Computed values

r²SCAN predicts that HfIrSi (Pnma) has a shear elastic modulus of 124 GPa and an elastic modulus of 314 GPa.
r²SCAN+D4 gives paraelectric SbSI a total magnetic moment per atom of 0.00 μB/atom.